When a Ga atom (neighbours O at 1.80, 1.81 and 1.86 Å; H at 1.61 Å; nearest metal Ga at 3.04 Å; 1.61 Å from the defect) at an O vacancy holding one H (charge +1; as H on metal; the missing O was bonded to 3 Ga; nearest metals Ga at 1.7 Å, Ga at 2.1 Å, Ga at 3.0 Å, Ga at 3.0 Å and Zn at 3.1 Å) in a-Ga-Zn-O (cation ratio Ga:Zn = 2:1) is calculated with HSE06 ΔSCF on r2SCAN geometries (remark: not checked against measurements; a learned potential made the glass; without the cell's charged background, about 0.2 eV higher per unit of positive charge), the core-electron binding energy shift ΔCEBE of Ga 2p from the Ga mean in the defect-free film is 0.18 eV.
We ran rev-vdW-DF2 on a cluster of 4 nickel atoms on a silanized, (101)-oriented α-cristobalite SiO$_2$ substrate with 2.4 trimethylsilyloxy and 2.4 OH groups per square nanometre (best structure from the search, no reaction with the substrate) (remark: the same calculation in r2SCAN+rVV10 missed its lab check; may include a change of the surface itself; an atom lies within the surface; rests on an intact structure that is metastable against reacting with the surface; the program warned about an electronic state) and found that its average binding energy per atom of the supported cluster, free-atom reference (positive = bound) is 2.63 eV.
When a ZrSSe/SnS$_2$ van der Waals bilayer sliding from AbC AcB to AbC BaC stacking, upper ZrSSe layer with S facing SnS$_2$, Se facing vacuum and Zr in between (stacking sequence read from the bottom up, capital letters denote anions, lattice-matched by strain) is calculated with HSE06-D3(BJ) on r2SCAN+rVV10 geometries (remark: not checked against measurements), the shift in the vacuum electrostatic potential step, Δ(V$_{above}$ − V$_{below}$) is -23.5 mV and the switchable vertical polarization in 2D (half the absolute difference in areal dipole density between the two states) is 0.104 pC/m.
When polar orthorhombic (Pca21) Hf0.5Zr0.5O2 with Gd on 6.25% of the cation sites and compensating vacancies on 1.56% of the O sites ((001) film at +2% biaxial strain, one quasi-random Hf15Zr15Gd2O63 cell, lowest unconstrained path found for polarization reversal in 32 formula units) is calculated with HSE06 on r2SCAN+rVV10 geometries (remark: 4f levels left out), the theoretical E$_{gap}$ (at the transition state) is 5.0 eV.
When Cl on O's site next to La on Zr's site in monoclinic ZrO2 (space group P21/c) (charge -1, spin 1/2, on the O site with 3 Zr at a mean 2.09 Å, about C1 symmetry, nucleus: Cl with 2 Zr at 2.46 to 2.49 Å, 2 O at 2.60 to 2.67 Å and 1 La at 2.78 Å, part of the defect, 2.49 Å from the atom with the most spin) is calculated with HSE06, the spin-up minus spin-down electron count in the atom's Voronoi cell is 0.014 electrons, the net p-electron spin within the atom's projector augmented-wave sphere is -0.003 electrons and the d contribution to the site's PAW-sphere spin magnetisation is 0.003 electrons.
When the transition state of the gas-phase oxygen transfer Ir(Me-amd)(CO) + N2O → IrO(Me-amd)(CO) + N2 (singlet path; Me-amd: N,N'-dimethylacetamidinate) is calculated with ωB97X-D3(BJ), the modulus of the imaginary frequency ω‡ is 364 1/cm, the d(Ir–N) of the shorter extra bond linking the two reactants is 1.95 Å, the Ir–N Mayer bond order (shorter extra bond linking the reactants) is 0.68, the length of the longer additional bond between the reactants (Ir-N) is 3.02 Å, the Mayer bond order of the longer additional Ir-N bond between the two reactants is 0.13 and the net charge of the first reactant fragment from Hirshfeld population analysis is 0.38 e.
When polar orthorhombic (Pca21) HfO2 with uncompensated vacancies on 3.12% of the O sites ((111) film at +2% biaxial strain, Hf32O62 cell, uniform polarization reversal with the polar and spacer layers swapping roles) is calculated with HSE06 on r2SCAN+rVV10 geometries (remark: not checked against measurements; may be too low, as this method's own top may lie elsewhere; another path to the same state is lower), the polarization switching barrier is 47.9 meV per formula unit.
When SiH3CH3 adsorbed on Ni/Si-terminated NiSi(111) precovered with 1.9 (Cp) per nm² (1.54 nm² cell) is calculated with optB88-vdW//rev-vdW-DF2 (remark: the same calculation in rev-vdW-DF2 missed its lab check on clean surfaces; an adsorbed state may be short-lived; the clean surface's cell may differ in width), the adsorption energy difference from the bare surface (positive if weaker) is -0.11 eV.